Computed values

According to r2SCAN+U, with faces that a learned potential relaxed and DFT didn't, O24Sr8Ti7 (space group P-1) has a 5 nm particle formation energy from slabs optimized with a machine learning potential rather than DFT of -3.143 eV atom⁻¹.
At the r2SCAN, with faces that a learned potential relaxed and DFT didn't level, B4NaP5 (space group P-4m2) shows a 5 nm particle formation energy from slabs optimized with a machine learning potential rather than DFT of -0.303 eV atom⁻¹.